Computed values

Crystal & Space group & System & Theory & Remark & Average electron effective mass [m0] \\
\hline
ScGe2NbO8 & I-4 & +2% uniaxial deformation along [001] & GGA-PBEsol & doubtful & 1.76 \\
calcite-type zinc carbonate & - & (0001) biaxial strain, ε = +0.75% & GGA-PBEsol & - & 0.67 \\
Li2TaNbO6 & C2 & +1% uniaxial strain along [001], other dimensions held & GGA-PBE & - & 2.09 \\
BaCaTi2O6 & R3m & - & optB86b-vdW & - & 0.99 \\